Computed values

Within r2SCAN+rVV10, (111)-oriented bixbyite Y2O3 fluorinated to 3.1 bridging F per nm² and then covered with 2.1 adsorbed HF per nm² (1.94 nm² cell) (remark: from a provisional projection) is found to have a ⟨ICOHP⟩ before modification (intact back bonds to F and O, surface Y receiving 1 added F) of -3.62 eV and a post-modification mean ICOHP of intact back-bonds to F and O at surface Y sites with 1 added F of -3.35 eV.
F-bearing fluorinated hexagonal La2O3(0001), restructured, after each of 1.7 O per nm² was replaced by 2 F (1.20 nm² cell) was studied in r2SCAN+rVV10 (remark: from a provisional projection), where its ⟨ICOHP⟩ before modification (intact back bonds to F and O, surface La receiving 1 added F) equals -3.09 eV and its post-modification mean ICOHP of intact back-bonds to F and O at surface La sites with 1 added F equals -3.18 eV.